Simulation summary

Rb4Zr3Te16 (space group C2/c) by HSE06 hybrid DFT -> calculated VBM–CBM gap 1.5 eV
monoclinic Tl2Ni(SO4)2·6H2O (space group P21/c, no. 14) by HSE06 hybrid DFT -> calculated VBM–CBM gap 5.9 eV
NiAs-type CoS (space group P63/mmc, no. 194) by HSE06 hybrid DFT -> calculated VBM–CBM gap 0.0 eV
cubic Fr2LiAmI6 (space group Fm-3m, no. 225) by r²SCAN+rVV10 -> calculated VBM–CBM gap 0.1 eV
orthorhombic RbAgPuS3 (space group Cmcm, no. 63) by r²SCAN+rVV10 -> calculated VBM–CBM gap 0.3 eV
orthorhombic KEuI3 (space group Cmcm, no. 63) by HSE06 hybrid DFT -> calculated VBM–CBM gap 3.1 eV
cubic Ni5AuSe8 (space group F-43m, no. 216) by HSE06 hybrid DFT -> calculated VBM–CBM gap 0.0 eV
trigonal Na3Li2AlF9 (space group P-3m1, no. 164) by HSE06 hybrid DFT -> calculated VBM–CBM gap 0.0 eV
rhombohedral V2Fe3Ge2 (space group R3m, no. 160) by HSE06 hybrid DFT -> calculated VBM–CBM gap 1.3 eV
rhombohedral K3La3HfSe8 (space group R-3m, no. 166) by HSE06 hybrid DFT -> calculated VBM–CBM gap 2.5 eV
monoclinic Rb3KAu2Sb2 (space group Pm, no. 6) by HSE06 hybrid DFT -> calculated VBM–CBM gap 1.6 eV
cubic Ni4CoPdSe8 (space group F-43m, no. 216) by HSE06 hybrid DFT -> calculated VBM–CBM gap 0.0 eV
tau-Ni21Al2B6 by r2SCAN meta-GGA -> calculated VBM–CBM gap 0.0 eV
orthorhombic La6Cu2Al (space group Immm, no. 71) by r2SCAN meta-GGA -> calculated VBM–CBM gap 0.0 eV
monoclinic Pu2IBr3 (space group C2/m, no. 12) by r²SCAN+rVV10 -> calculated VBM–CBM gap 0.0 eV
CrGeOS (space group Amm2) by HSE06 hybrid DFT -> calculated VBM–CBM gap 0.0 eV